Computed values

We ran HSE06 on r²SCAN+rVV10 geometries on a free-standing (011) film of 8 cation layers cut from polar orthorhombic (Pca21) Hf0.5Zr0.5O2 (polar axis c, Hf and Zr in alternate planes, at -1.5% biaxial strain, with 1 × (OH⁻ added on the positive face and H⁺ added on the negative face) per 36 Å² cell) (remark: not checked against measurements) and found that its surface formation energy (mean of both faces, relative to the equally strained crystal and free H2O at 0 K) is 1.06 J/m², its energy relative to the bulk monoclinic (P21/c) phase without strain and free H2O at 0 K is 384.6 meV per cation and its energy of the equally strained parent crystal relative to the unstrained bulk monoclinic (P21/c) phase is 84.4 meV per cation. We ran one-shot HSE06 on r²SCAN+rVV10 orbitals and geometries on a free-standing (001) slab of tetragonal (P42/nmc) ZrO₂ with 6 cation layers (2 O replaced with 2 NH per face per 26 Å² surface unit cell, indices based on a 3.6 × 3.6 × 5.2 Å unit cell) (remark: not checked against measurements) and found that its surface formation energy (mean of both faces, relative to the crystal and free NH3 and H2O at 0 K) is 2.61 J/m², its excess energy over the bulk monoclinic (P21/c) polymorph and free NH₃ and H₂O molecules at 0 K is 797.9 meV per cation, its total energy of the corresponding bulk phase relative to the bulk m-phase (P21/c) is 96.6 meV per cation and its energy of reaction of the bare film with NH₃ to release H₂O, per O replaced by NH (exothermic if negative) is 1.080 eV.